crystal & symmetry & system & method & cubic force at classical thermal amplitudes (% of harmonic) & percent of heat-carrying phonon scattering due to four-phonon processes & tunnelling contribution as a percentage of thermal conductivity \\
\hline
GaSbSe$_5$Sr$_2$ & Cmc2$_1$ & at 300 K & r2SCAN+rVV10 & 20 & 11 & 21 \\